First-principles data

Crystal; Space group; System; Method; Result
HfAu2In; P4/mmm; -; DFT (PBEsol); "ρ0λ within the basal plane 8.397 10⁻¹⁶ Ω m²; ρ0 × λ (∥ c) 14.14 10⁻¹⁶ Ω m²"
PtZn3; P-6m2; -; optPBE-vdW; "ρ0λ within the basal plane 10.43 10⁻¹⁶ Ω m²; ρ0 × λ (∥ c) 9.141 10⁻¹⁶ Ω m²"
In3Se; R-3m; -; DFT (PBEsol); "ρ0λ within the basal plane 14.92 10⁻¹⁶ Ω m²; ρ0 × λ (∥ c) 12.45 10⁻¹⁶ Ω m²"
MgZr2Si; P4/mmm; with the lattice vectors of MgZr2Ga; DFT (PBEsol); "ρ0λ within the basal plane 9.800 10⁻¹⁶ Ω m²; ρ0 × λ (∥ c) 10.93 10⁻¹⁶ Ω m²"
Ir (iridium); -; +1.6% (111) biaxial strain, out-of-plane dimension fixed; r2SCAN+D3(BJ); "ρ0λ within the basal plane 3.748 10⁻¹⁶ Ω m²; ρ0 × λ (∥ c) 3.853 10⁻¹⁶ Ω m²; ΔE vs. the undeformed cell 20.31 meV atom⁻¹; ⟨σ∥⟩ (tension positive) 13.81 GPa"
YZrP2; P4/mmm; -; r2SCAN+D3(BJ); "ρ0λ within the basal plane 15.31 10⁻¹⁶ Ω m²; ρ0 × λ (∥ c) 13.78 10⁻¹⁶ Ω m²"
BaCuSn; P-6m2; on the lattice of BaAuSn; DFT (r2SCAN); "ρ0λ within the basal plane 26.45 10⁻¹⁶ Ω m²; ρ0 × λ (∥ c) 13.97 10⁻¹⁶ Ω m²"
AgPt; P4/nmm; -; DFT (PBEsol); "ρ0λ within the basal plane 6.499 10⁻¹⁶ Ω m²; ρ0 × λ (∥ c) 17.13 10⁻¹⁶ Ω m²"
CaRuAl2; P4/mmm; on the lattice of CaRuGa2; DFT (r2SCAN); "ρ0λ within the basal plane 15.88 10⁻¹⁶ Ω m²; ρ0 × λ (∥ c) 21.24 10⁻¹⁶ Ω m²"
CdVPd2; P4/mmm; with the lattice vectors of MgVPd2; DFT (PBEsol); "ρ0λ within the basal plane 8.929 10⁻¹⁶ Ω m²; ρ0 × λ (∥ c) 10.01 10⁻¹⁶ Ω m²"
SrNiCuZn; R3m; -; DFT (PBEsol); "ρ0λ within the basal plane 9.941 10⁻¹⁶ Ω m²; Hill-averaged Poisson ratio 0.304; longitudinal sound speed in the polycrystalline material 4.129 km/s; transverse wave speed cT in a polycrystalline solid 2.192 km/s; Debye temperature from elastic constants 271.5 K"
AuCu3; I4/mmm; -; DFT (PBEsol); "ρ0λ within the basal plane 8.383 10⁻¹⁶ Ω m²; ρ0 × λ (∥ c) 7.391 10⁻¹⁶ Ω m²"
Pt3Cd2Cu; P-3m1; -; DFT (PBEsol); "ρ0λ within the basal plane 7.323 10⁻¹⁶ Ω m²; ρ0 × λ (∥ c) 11.29 10⁻¹⁶ Ω m²; Hill-averaged Poisson ratio 0.370; longitudinal sound speed in the polycrystalline material 4.053 km/s; transverse wave speed cT in a polycrystalline solid 1.841 km/s; Debye temperature from elastic constants 247.4 K"
Sc3Zn2Ga; P-3m1; -; DFT (PBEsol); "ρ0λ within the basal plane 12.94 10⁻¹⁶ Ω m²; ρ0 × λ (∥ c) 13.76 10⁻¹⁶ Ω m²; Hill-averaged Poisson ratio 0.260; longitudinal sound speed in the polycrystalline material 5.410 km/s; transverse wave speed cT in a polycrystalline solid 3.083 km/s; Debye temperature from elastic constants 389.1 K"
BaScZn; P4/mmm; -; DFT (PBEsol); "ρ0λ within the basal plane 12.05 10⁻¹⁶ Ω m²; ρ0 × λ (∥ c) 21.66 10⁻¹⁶ Ω m²; Hill-averaged Poisson ratio 0.242; longitudinal sound speed in the polycrystalline material 3.408 km/s; transverse wave speed cT in a polycrystalline solid 1.988 km/s; Debye temperature from elastic constants 216.9 K"
Sr2LaCu; P4mm; on the lattice of Ca2LaCu; DFT (PBEsol); "ρ0λ within the basal plane 13.40 10⁻¹⁶ Ω m²; ρ0 × λ (∥ c) 21.10 10⁻¹⁶ Ω m²"
ZrTiN2; P4/mmm; -; DFT (r2SCAN); "ρ0λ within the basal plane 6.533 10⁻¹⁶ Ω m²; ρ0 × λ (∥ c) 6.274 10⁻¹⁶ Ω m²; total-energy difference E − E_P-6m2 -64.70 meV atom⁻¹"
Au (gold); -; under biaxial strain of -1.5% in the (111) plane; DFT (PBEsol); "ρ0λ within the basal plane 8.261 10⁻¹⁶ Ω m²; ρ0 × λ (∥ c) 8.486 10⁻¹⁶ Ω m²; ⟨σ∥⟩ (tension positive) -3.017 GPa"
Hf2GaN; R3m; at 7.5 GPa; DFT (r2SCAN); "ρ0λ within the basal plane 13.31 10⁻¹⁶ Ω m²; ρ0 × λ (∥ c) 22.63 10⁻¹⁶ Ω m²"
Mo2GaC; R3m; -; DFT (r2SCAN); "ρ0λ within the basal plane 9.052 10⁻¹⁶ Ω m²; ρ0 × λ (∥ c) 21.24 10⁻¹⁶ Ω m²"
Hf2Te; I4/mmm; -; DFT (PBEsol); "ρ0λ within the basal plane 12.25 10⁻¹⁶ Ω m²; ρ0 × λ (∥ c) 10.82 10⁻¹⁶ Ω m²"
Sc2TiGa; P4/mmm; -; DFT (r2SCAN); "ρ0λ within the basal plane 9.558 10⁻¹⁶ Ω m²; ρ0 × λ (∥ c) 24.59 10⁻¹⁶ Ω m²"
WO2 (tungsten(IV) oxide); Fm-3m; +1% (001) biaxial strain, out-of-plane dimension fixed; DFT (PBEsol); "ρ0λ within the basal plane 5.835 10⁻¹⁶ Ω m²; ρ0 × λ (∥ c) 5.435 10⁻¹⁶ Ω m²; ΔE vs. the undeformed cell 4.084 meV atom⁻¹; ⟨σ∥⟩ (tension positive) 6.412 GPa"
BaCuGe2; R-3m; -; DFT (PBEsol); "ρ0λ within the basal plane 18.06 10⁻¹⁶ Ω m²; ρ0 × λ (∥ c) 25.82 10⁻¹⁶ Ω m²; Hill-averaged Poisson ratio 0.288; longitudinal sound speed in the polycrystalline material 3.991 km/s; transverse wave speed cT in a polycrystalline solid 2.179 km/s; Debye temperature from elastic constants 257.4 K"
Zr2GaN; R-3m; with the lattice vectors of Ti2GaN; DFT (PBEsol); "ρ0λ within the basal plane 14.42 10⁻¹⁶ Ω m²; ρ0 × λ (∥ c) 15.39 10⁻¹⁶ Ω m²"
Hf2ZrAl; P4/mmm; -; DFT (r2SCAN); "ρ0λ within the basal plane 14.84 10⁻¹⁶ Ω m²; ρ0 × λ (∥ c) 12.85 10⁻¹⁶ Ω m²"
RhPt; R-3m; -; DFT (PBEsol); "ρ0λ within the basal plane 3.506 10⁻¹⁶ Ω m²; ρ0 × λ (∥ c) 3.368 10⁻¹⁶ Ω m²"
Y2AsTe; R3m; on the lattice of Sc2AsTe; DFT (PBEsol); "ρ0λ within the basal plane 15.24 10⁻¹⁶ Ω m²; ρ0 × λ (∥ c) 65.61 10⁻¹⁶ Ω m²"
TiNbAu; P-3m1; -; DFT (PBEsol); "ρ0λ within the basal plane 16.73 10⁻¹⁶ Ω m²; ρ0 × λ (∥ c) 18.45 10⁻¹⁶ Ω m²; Hill-averaged Poisson ratio 0.342; longitudinal sound speed in the polycrystalline material 4.763 km/s; transverse wave speed cT in a polycrystalline solid 2.336 km/s; Debye temperature from elastic constants 306.6 K"
La2InSi; P4/mmm; -; DFT (r2SCAN); "ρ0λ within the basal plane 17.69 10⁻¹⁶ Ω m²; ρ0 × λ (∥ c) 19.84 10⁻¹⁶ Ω m²"
MgWRu2; P4/mmm; -; DFT (r2SCAN); "ρ0λ within the basal plane 14.56 10⁻¹⁶ Ω m²; ρ0 × λ (∥ c) 50.11 10⁻¹⁶ Ω m²"
Pd3Pt; I4/mmm; with the lattice vectors of Rh3Pt; DFT (r2SCAN); "ρ0λ within the basal plane 4.273 10⁻¹⁶ Ω m²; ρ0 × λ (∥ c) 4.690 10⁻¹⁶ Ω m²"